Calculated properties

Formula & Case & Functional & Remark & Average length of the stretching bonds [angstrom] \\
\hline
Si(100)-(2×1), with one H on each dimer atom & band of the Ru-C stretch of CH bonded to two C and Ru (the higher in wavenumber of 2 such; one mode per cell) at the reacting site after the step Si-H* + RuCp2 → Si-Ru(C5H5)* + CpH, 1.2 nm² cell & rev-vdW-DF2 & the product may have lower forms & 2.171 \\
amorphous SiO2 with 4.1 OH/nm² & band of the O-H stretch of hydrogen-bonded OH bonded to Si (the lower in wavenumber of 2 such; one mode per cell) at the reacting site before the step O-H* + Hf(NEtMe)4 → O-Hf(NEtMe)3* + HNEtMe, cell area 1.5 nm² & PBEsol & one small patch, and a learned potential made the glass & 1.000 \\